With PBEsol, we obtain for Co on the Ta site in C15 TaCr$_{2}$ (1 of 8 replaced) a substitution energy E$_{sub}$ of 1.65 eV.
With r²SCAN, we obtain for Zr on the Ti site in HfTiMn$_{4}$ in F$\bar{4}$3m, No. 216 (1 of 4 replaced) (remark: doubtful) a substitution energy E$_{sub}$ of 0.27 eV.
With HSE06, we obtain for Pb on the Bi site in Sc$_{4}$ZrNi$_{2}$Bi in Fmmm, No. 69 (1 of 4 replaced) a substitution energy E$_{sub}$ of 0.56 eV.
Calculations on Ta substituting for Nb (next to 12 Al) in Ti3Nb3Al10 in Cmmm (1 in 6) with r2SCAN+SOC (remark: doubtful: it includes the strain energy of another functional's geometry) yield a substitution energy E$_{sub}$ of 0.48 eV.
Calculations on Ga on the In site in a sheet of InS (1 of 18 replaced) with r²SCAN yield a substitution energy E$_{sub}$ of -0.03 eV.
With r2SCAN+SOC, we obtain for As substituting for S (site 4 of 4) in TaWS4 in R3m (1 in 16) (remark: doubtful: it includes the strain energy of another functional's geometry) a substitution energy E$_{sub}$ of 2.36 eV.
With HSE06, we obtain for Ti substituting for Zr in Mg3ZrCu4 in R-3m (1 in 4) (remark: doubtful: it includes the strain energy of another functional's geometry) a substitution energy E$_{sub}$ of 0.37 eV.
With vdW-DF3-opt1, we obtain for Si on the As site in Y$_{5}$As$_{3}$ in P$\bar{3}$1m, No. 162 (1 of 18 replaced) (remark: doubtful: it includes the strain energy of another functional's geometry) a substitution energy E$_{sub}$ of 1.09 eV.